ZB gallium arsenide, complex of a Zn substitutional on Ga and an O substitutional on As (Zn_Ga–O_As), q = 0, C3v | RPBE at r2SCAN's lattice | mean distance from O to 3 Ga neighbours (for the defect's O, 64-site cell, one k-point) 2.042 Å